Computed values

r²SCAN+rVV10 gives Bi2CaSrZn (space group Cmc21) an average Bader volume of Sr of 22.4 Å^3, an average Bader volume of Ca of 14.8 Å^3, an average Bader volume of Zn of 20.1 Å^3 and an average Bader volume of Bi of 48.3 Å^3. DFT (r2SCAN) gives Au2GaLaSi (space group P4/nmm) an average Bader volume of La of 21.6 Å^3, an average Bader volume of Au of 24.0 Å^3, an average Bader volume of Ga of 15.9 Å^3 and an average Bader volume of Si of 15.3 Å^3. r²SCAN+rVV10 predicts that Cs5At2Cl3 (space group C2/m) has an average Bader volume of Cs of 41.2 Å^3, an average Bader volume of At of 68.5 Å^3 and an average Bader volume of Cl of 40.1 Å^3. DFT (r2SCAN) predicts that LaNiCuGaSn (space group P4/nmm) has an average Bader volume of La of 22.1 Å^3, an average Bader volume of Ni of 16.8 Å^3, an average Bader volume of Cu of 16.5 Å^3, an average Bader volume of Ga of 17.2 Å^3 and an average Bader volume of Sn of 24.4 Å^3.